First-principles data

Task: estimate the DFT-r2SCAN result for NiSi₂P₃(100) (Imm2) (film thickness 7.0 Å).
Answer: surface energy 1.01 J m⁻²